{"formula": "Ba3LaLu2ScO9", "sg": "I4mm", "xc": "DFT-HSE06", "calculated minimum direct energy gap [eV]": 3.73}